With hybrid DFT (HSE06), we obtain for a Ga atom (bonded to 4 O at 1.83 to 1.89 Å; 0.5 Å into the amorphous InGaZn4O7 from the interface) in a stack of a-HfO2/a-InGaZn4O7 stack (remark: one small model of the interface) an IAO partial charge on Ga in the ground state of 0.95 e.